{"compound": "gaseous NbCl5(AsH3)⁻", "system": "doublet, anion of: (arsine)pentachloroniobium", "method": "ωB97X-D3(BJ)", "smallest niobium–chlorine internuclear separation (central atom to ligand) [Å]": 2.346, "largest Nb–Cl separation between centre and ligand [Å]": 2.413, "interatomic distance d(Nb-As) [Å]": 2.701, "min ∠As-Nb-Cl [°]": 75, "widest angle at niobium between Nb–As and Nb–Cl bonds [°]": 174, "smallest angle between two Nb–Cl bonds at the same Nb atom [°]": 89}
{"compound": "gaseous NbCl5(py)", "system": "py: pyridine", "method": "PBE0-D3(BJ)", "shortest Nb-Cl bond in the coordination sphere of the central atom [Å]": 2.265, "maximum centre–ligand Nb–Cl bond distance [Å]": 2.326, "Nb-N bond length (central atom to ligand) [Å]": 2.375, "q_IAO of the central Nb [e]": 1.31, "Bader charge of the central Nb atom [e]": 2.51}
{"compound": "gaseous NbCl5(NCMe)", "system": "NCMe: acetonitrile", "method": "PBE0-D3(BJ)", "shortest Nb-Cl bond in the coordination sphere of the central atom [Å]": 2.258, "maximum centre–ligand Nb–Cl bond distance [Å]": 2.324, "Nb-N bond length (central atom to ligand) [Å]": 2.299, "q_IAO of the central Nb [e]": 1.30, "Bader charge of the central Nb atom [e]": 2.52}
{"compound": "gaseous NbCl5(AsH3)⁺", "system": "doublet, in loosely held pieces, cation of: (arsine)pentachloroniobium", "method": "ωB97X-D3(BJ)", "remark": "DFT may falsely share the charge between the ion's pieces", "d_min(Nb–Cl) [Å]": 2.214, "interatomic distance d(Nb-As) [Å]": 4.265}
{"compound": "gaseous NbCl4(SMe)⁺", "system": "doublet, cation of: tetrachloro(methanethiolato)niobium", "method": "ωB97X-D3(BJ)", "smallest niobium–chlorine internuclear separation (central atom to ligand) [Å]": 2.213, "largest Nb–Cl separation between centre and ligand [Å]": 2.224, "interatomic distance d(Nb-S) [Å]": 2.667, "smallest angle between two Nb–Cl bonds at the same Nb atom [°]": 98, "θ_max(Cl–Nb–Cl) [°]": 119, "min ∠Cl-Nb-S [°]": 81}
{"compound": "gaseous NbCl5(NH3)⁻", "system": "doublet, anion of: amminepentachloroniobium", "method": "ωB97X-D3(BJ)", "smallest niobium–chlorine internuclear separation (central atom to ligand) [Å]": 2.319, "largest Nb–Cl separation between centre and ligand [Å]": 2.414, "interatomic distance d(Nb-N) [Å]": 2.311, "smallest angle between two Nb–Cl bonds at the same Nb atom [°]": 87, "θ_max(Cl–Nb–Cl) [°]": 163, "min ∠Cl-Nb-N [°]": 78}